Mg$_5$In (Amm2) was studied in r2SCAN, where its E$_{form}$ equals -0.05 eV per atom.
FeNi$_2$(10-10) surface (P-62m) (slab thickness = 11.7 Å) was studied in HSE06 (remark: doubtful: the cells may be in different spin or electronic states, so their differences needn't come from the stated change), where its total magnetic moment per atom equals 1.55 μB per atom.
Within HISS, Pt9Sn2Bi (P4/mmm) is found to have a density of states within about 0.4 eV of the Fermi energy of 0.286 states/eV per atom.
Y$_2$InN(001) surface (Cmcm) (slab thickness = 12.0 Å) was studied in PBEsol, where its density of states within about 0.2 eV of the Fermi energy equals 0.620 states/eV per atom.
A Cd-on-Au substitution (Cd$_{\mathrm{Au}}$) in Sc$_3$NiAu$_2$ (P4/mmm) (substituted fraction x = 1/8) was studied in PBEsol, where its density of states within about 0.4 eV of the Fermi energy equals 0.798 states/eV per atom.
A neutral N vacancy defect (v$_{\mathrm{N}}$) (site 1 of 7) in Zr$_4$Mo$_4$CN$_7$ (Pm) (relative to the pure elements, supercell of 32 atoms) was studied in r2SCAN, where its defect formation energy equals 2.93 eV.
A Si-on-Ga substitution (Si$_{\mathrm{Ga}}$) in ZrCu$_2$Ga (Fm-3m) (substituted fraction x = 1/8) was studied in r2SCAN+D3(BJ)-ATM, where its density of states within about 0.4 eV of the Fermi energy equals 0.288 states/eV per atom.
Within PBEsol, Ga$_4$Al$_2$As$_3$P$_3$ (C2) (remark: doubtful) is found to have an electron effective mass m* of 0.23 m₀.
Within HISS, the (11-20) surface of Pb2SnSTe2 (P3m1) (8.8 Å film) is found to have an ionization energy of 5.07 eV.
Within LDA, a Pb-on-Li substitution (Pb$_{\mathrm{Li}}$) in Cs$_2$LiTlCl$_6$ (Fm-3m) (substituted fraction x = 1/4) is found to have a computed largest energy gap near the Fermi level of 1.709 eV and a computed gap between the highest occupied and lowest unoccupied levels of 0.000 eV.
Within r2SCAN, a Cu-on-Hg substitution (Cu$_{\mathrm{Hg}}$) in ordered Cd$_{0.5}$Hg$_{0.25}$Zn$_{0.25}$S (Pm) (substituted fraction x = 1/4) is found to have an a-axis lattice constant of 6.633 Å, a length of lattice vector b of 3.993 Å, a c-axis lattice parameter of 7.060 Å, an avg. dopant–NN distance (4 neighbors) of 2.311 Å and a relative change in volume per atom of -2.418 %.
YNi$_4$Ga$_2$Al(11-20) surface (R-3m) (slab thickness = 10.0 Å) was studied in PBEsol, where its density of states within about 0.2 eV of the Fermi energy equals 0.604 states/eV per atom.
The (110) surface of VMnFeGa (F-43m) (4.0 Å film) was studied in PBEsol (remark: doubtful), where its surface energy σ equals 2.37 J/m^2.
The (101) surface of BaCa (P4/nmm) (8.3 Å film) was studied in PBEsol, where its surface energy σ equals 0.47 J/m^2.
Within SCAN+rVV10, FrNa$_2$P (Pmmn) is found to have a hole effective mass m$_h$* harmonically averaged over directions of 1.234 m₀.
Cs2NaLiSe2 (P-4m2) was studied in B3LYP, where its computed band gap equals 3.79 eV.
Cu$_5$Al$_{11}$ (P4mm) was studied in WC, where its density of states within about 0.4 eV of the Fermi energy equals 0.323 states/eV per atom.
Within PBEsol, Hf2TiSiC4 (P3m1) is found to have an E$_{form}$ of -0.12 eV per atom.
YZr$_2$Zn$_9$ (C2/m) was studied in r2SCAN+SOC, where its density of states within about 0.4 eV of the Fermi energy equals 0.627 states/eV per atom.
Ag$_5$InF$_8$ (C2/m) was studied in r2SCAN, where its a-axis lattice constant equals 9.660 Å, its length of lattice vector b equals 7.506 Å and its c-axis lattice parameter equals 7.230 Å.
The (100) surface of Mg3La2Co2 (C2/m) (9.9 Å film) was studied in PBEsol+DMFT, where its largest persistent d-electron local moment in the paramagnet equals 0.338 Bohr magnetons, its maximum equal-time d-shell moment equals 1.465 Bohr magnetons and its quasiparticle mass renormalisation equals 1.377.
A neutral Al-on-Ru antisite in MnRuNiAl (F-43m) (32-atom cell) was studied in r2SCAN, where its density of states within about 0.4 eV of the Fermi energy equals 0.431 states/eV per atom, its degree of spin polarisation around E$_F$ equals 68.86 %, its total spin moment per cell equals 33.09 Bohr magnetons and its highest spin moment of any atom equals 3.559 Bohr magnetons.
Within r2SCAN, Fe$_4$CoSi (P4/mmm) is found to have an average volume per atom of 11.4 Å³/atom.
Ni$_3$Ag$_5$Au$_4$In$_4$ (P-43m) was studied in PBEsol, where its reflectance at 589 nm equals 58.14 %, its n at 589 nm equals 2.281 and its extinction coefficient k at 589 nm equals 3.321.